[HSE06-D3(BJ)//r²SCAN+rVV10] methyl-terminated amorphous SiO2 with residual OH (2.8 Si-CH3 and 1.4 OH per nm²), a model of SiOCH, PH3 adsorbed, 1.45 nm² supercell (remark: not checked against measurements; one patch of a glass that a learned potential made; the slab may have a lower form): adsorption energy of the intact molecule, negative when bound = -0.51 eV